Simulation summary

According to HSE06 on r²SCAN geometries, a Ga atom (bonded to 4 O; 3.89 Å from the defect) at an O vacancy holding one H (charge +1; as H on metal; the missing O was bonded to 2 Ga; nearest metals Ga at 1.8 Å, Ga at 2.4 Å, Zn at 2.7 Å, Ga at 2.9 Å and Zn at 3.0 Å) in amorphous InGaZnO_x (In/Ga/Zn molar ratio 1/4/1) (remark: such values missed their lab check; a learned potential made the glass) has a ⁷¹Ga C_Q of 9.6 MHz.
According to r2SCAN, a Ga atom (bonded to 4 O; 3.71 Å from the defect) at interstitial H (charge +1; as a hydroxyl; nearest metals Ga at 2.4 Å, Ga at 2.4 Å, Ga at 2.6 Å, Ga at 2.7 Å and Ga at 3.4 Å) in Ga2O3 with an amorphous structure (remark: such values missed their lab check; a learned potential made the glass) has a ⁷¹Ga C_Q of 10.8 MHz and an EFG asymmetry parameter η of 0.21.
At the r2SCAN level, a Ga atom (bonded to 4 O; to 5 O without the defect; 3.56 Å from the defect) at an O vacancy (charge 0; the missing O was bonded to 1 In and 2 Ga; nearest metals In at 1.4 Å, Ga at 1.5 Å, Ga at 2.5 Å, In at 3.4 Å and Ga at 3.6 Å) in amorphous In-Ga oxide (In:Ga = 1:5) (remark: such values missed their lab check; a learned potential made the glass; the sign means little, as η is near 1) shows a ⁷¹Ga C_Q of 11.8 MHz and an EFG asymmetry parameter η of 0.97.
At the HSE06 on r²SCAN geometries level, a Ga atom (bonded to 4 O; 2.70 Å from the defect) at an O vacancy (charge 0; the missing O was bonded to 2 In, 1 Ga and 1 Zn; nearest metals Zn at 1.4 Å, In at 1.8 Å, In at 2.3 Å, Ga at 2.7 Å and Ga at 3.8 Å) in amorphous InGaZnO_x (In/Ga/Zn molar ratio 2/3/1) (remark: such values missed their lab check; a learned potential made the glass) shows a ⁷¹Ga C_Q of 14.6 MHz.
At the HSE06 on r²SCAN geometries level, a Ga atom (bonded to 5 O; 2.44 Å from the defect) at an O vacancy (charge +2; the missing O was bonded to 2 Ga and 2 Zn; nearest metals Ga at 1.9 Å, Zn at 2.4 Å, Ga at 2.4 Å, Zn at 2.5 Å and Zn at 3.6 Å) in amorphous InGaZnO_x (In/Ga/Zn molar ratio 2/1/3) (remark: such values missed their lab check; a learned potential made the glass; includes a lasting rearrangement of the glass) shows a ⁷¹Ga C_Q of -20.9 MHz.
At the LAK on r²SCAN geometries level, a Ga atom (bonded to 4 O; to 5 O without the defect; 3.01 Å from the defect) at interstitial H (charge +1; as a hydroxyl; nearest metals In at 2.5 Å, Ga at 2.7 Å, In at 2.7 Å, In at 2.8 Å and Ga at 2.9 Å) in amorphous indium-gallium oxide (1:1 In:Ga) (remark: such values missed their lab check; a learned potential made the glass; the sign means little, as η is near 1) shows a ⁷¹Ga C_Q of 30.8 MHz.
At the HSE06 on r²SCAN geometries level, a Ga atom (bonded to 5 O; to 4 O without the defect; 2.33 Å from the defect) at interstitial H (charge -1; as a hydroxyl; nearest metals Ga at 2.3 Å, Ga at 2.5 Å, In at 2.6 Å, In at 3.1 Å and In at 3.2 Å) in amorphous InGaZnO_x (In/Ga/Zn molar ratio 3/2/1) (remark: such values missed their lab check; a learned potential made the glass; metals trap two of the electrons, and in HSE06 such forms are almost never as stable as charge +1; includes a lasting rearrangement of the glass) shows a ⁷¹Ga C_Q of -11.4 MHz.
At the r2SCAN level, a Ga atom (bonded to 4 O; 3.27 Å from the defect) at an O vacancy (charge 0; the missing O was bonded to 3 Ga; nearest metals Ga at 1.6 Å, Ga at 2.5 Å, Zn at 2.6 Å, Ga at 2.6 Å and Ga at 3.3 Å) in amorphous In-Ga-Zn oxide (In:Ga:Zn = 1:3:2) (remark: such values missed their lab check; a learned potential made the glass) shows a ⁷¹Ga C_Q of -22.7 MHz and an EFG asymmetry parameter η of 0.48.
At the r2SCAN level, a Ga atom (bonded to 4 O; 3.26 Å from the defect) at an O vacancy (charge 0; the missing O was bonded to 1 Ga and 2 Zn; nearest metals Ga at 1.4 Å, Zn at 1.5 Å, Zn at 1.8 Å, Ga at 3.3 Å and Ga at 3.4 Å) in amorphous Ga-Zn oxide (Ga:Zn = 1:1) (remark: such values missed their lab check; a learned potential made the glass) shows a ⁷¹Ga C_Q of 22.7 MHz and an EFG asymmetry parameter η of 0.51.
According to r2SCAN, a Ga atom (bonded to 4 O; 3.83 Å from the defect) at an O vacancy (charge +2; the missing O was bonded to 1 In, 1 Ga and 2 Zn; nearest metals Ga at 2.5 Å, In at 2.6 Å, Zn at 2.6 Å, Zn at 3.4 Å and Ga at 3.5 Å) in amorphous In-Ga-Zn oxide (In:Ga:Zn = 1:2:1) (remark: such values missed their lab check; a learned potential made the glass; the sign means little, as η is near 1) has a ⁷¹Ga C_Q of -24.8 MHz and an EFG asymmetry parameter η of 1.
At the LAK on r²SCAN geometries level, a Ga atom (bonded to 4 O; 2.79 Å from the defect) at an O vacancy holding two H (charge +2; as one H on metal and a hydroxyl; the missing O was bonded to 3 Ga; nearest metals Ga at 1.8 Å, Ga at 2.3 Å, Ga at 2.7 Å, Ga at 3.0 Å and Ga at 3.0 Å) in amorphous In-Ga oxide (In:Ga = 1:2) (remark: such values missed their lab check; a learned potential made the glass) shows a ⁷¹Ga C_Q of -19.6 MHz.
At the r2SCAN level, a Ga atom (bonded to 4 O; 3.42 Å from the defect) at an O vacancy (charge +2; the missing O was bonded to 1 In and 3 Zn; nearest metals Zn at 2.0 Å, Zn at 2.5 Å, In at 2.5 Å, Zn at 2.9 Å and Zn at 3.2 Å) in low-density amorphous InGaZnO4 (4.75 g/cm³) (remark: such values missed their lab check; a learned potential made the glass; the sign means little, as η is near 1) shows a ⁷¹Ga C_Q of -18.7 MHz and an EFG asymmetry parameter η of 0.96.
According to LAK on r²SCAN geometries, a Ga atom (with a share of the trapped electrons; neighbours O at 1.88, 1.92 and 1.95 Å; nearest metal Ga at 2.49 Å; 4.66 Å from the defect) at interstitial H (charge -1; as a hydroxyl; nearest metals Ga at 2.4 Å, Ga at 2.5 Å, Ga at 2.6 Å, Ga at 2.6 Å and Ga at 2.9 Å) in amorphous gallium-zinc oxide (5:1 Ga:Zn) (remark: such values missed their lab check; a learned potential made the glass; metals trap two of the electrons; includes a lasting rearrangement of the glass; the sign means little, as η is near 1) has a ⁷¹Ga C_Q of -16.2 MHz and an EFG asymmetry parameter η of 0.99.
At the r2SCAN level, a Ga atom (bonded to 4 O; 3.86 Å from the defect) at an O vacancy holding one H (charge +1; as H on metal; the missing O was bonded to 4 Zn; nearest metals Zn at 2.0 Å, Zn at 2.0 Å, Zn at 2.9 Å, Zn at 2.9 Å and Zn at 3.3 Å) in amorphous In-Ga-Zn oxide (In:Ga:Zn = 1:3:6) (remark: such values missed their lab check; a learned potential made the glass) shows a ⁷¹Ga C_Q of -15.5 MHz and an EFG asymmetry parameter η of 0.69.
At the LAK on r²SCAN geometries level, a Ga atom (bonded to 4 O; 3.12 Å from the defect) at an O vacancy holding one H (charge +1; as H on metal; the missing O was bonded to 2 Ga and 1 Zn; nearest metals Zn at 1.7 Å, Ga at 1.8 Å, Ga at 3.1 Å, Ga at 3.3 Å and Ga at 3.3 Å) in amorphous gallium-zinc oxide (2:1 Ga:Zn) (remark: such values missed their lab check; a learned potential made the glass) shows a ⁷¹Ga C_Q of 14.6 MHz.
At the HSE06 on r²SCAN geometries level, a Ga atom (bonded to 4 O; 2.51 Å from the defect) at an O vacancy with one H 4.4 Å away (charge +1; as H on metal; the missing O was bonded to 1 In and 2 Ga; the metals nearest to the vacant site are Ga at 2.1 Å, Ga at 2.5 Å, In at 2.7 Å, In at 3.1 Å and Ga at 3.2 Å) in amorphous indium-gallium oxide (2:1 In:Ga) (remark: such values missed their lab check; a learned potential made the glass) shows a ⁷¹Ga C_Q of -19.9 MHz.